[BEEF-vdW] Zn₃Tl₂Se₆ [R3, rhombohedral]: formation energy = -0.44 eV per atom
[r2SCAN meta-GGA] MnNi₂ [I4₁/amd, tetragonal]: formation energy = -0.20 eV per atom
[r2SCAN meta-GGA] Ta₄FePt [P4/mcc, tetragonal]: formation energy = -0.24 eV per atom
[DFT (PBEsol)] In₄GaNAs₄ [I4̄, tetragonal]: formation energy = -0.14 eV per atom
[SevenNet-l3i5 (machine-learned potential)] ScMnPt₂ [I4/mmm, tetragonal]: formation energy = -0.87 eV per atom
[SCAN] NaCu₄Se₂S₂ [P3m1, trigonal] (remark: doubtful: it includes the strain energy of another functional's geometry): formation energy = -0.41 eV per atom
[r2SCAN+D3(BJ)] Mo₃WSe₄S₄ [Cm, monoclinic]: formation energy = -0.89 eV per atom
[HSE06 hybrid DFT] Nb3N [Pnma] (remark: doubtful: it includes the strain energy of another functional's geometry): formation energy = -0.73 eV per atom
[DFT (PBEsol)] YSeF [P6₃/mmc, hexagonal]: formation energy = -2.88 eV per atom
[HSE06 hybrid DFT] LaPd₄Ga [Cmmm, orthorhombic]: formation energy = -0.98 eV per atom
[N12] Co₅Pt₃Ni₆ [P3m1, trigonal] (remark: doubtful: it includes the strain energy of another functional's geometry): formation energy = 0.05 eV per atom
[rev-vdW-DF2] La₂Bi₂O₄IBr₃ [I4mm, tetragonal]: formation energy = -2.25 eV per atom
[DFT (PBEsol)] Ba₂Sr₂PbGeS₈ [Pm, monoclinic]: formation energy = -1.36 eV per atom
[MACE-MPA-0+D3(BJ) (machine-learned potential)] AgZnGaTe₃ [Cm, monoclinic]: formation energy = -0.25 eV per atom
[DFT (PBEsol)] Sc₄ZrTaCo₆ [I4/mmm, tetragonal]: formation energy = -0.33 eV per atom
[BEEF-vdW] LaY₅As₃P₃ [Cm, monoclinic] (remark: doubtful: it includes the strain energy of another functional's geometry): formation energy = -1.58 eV per atom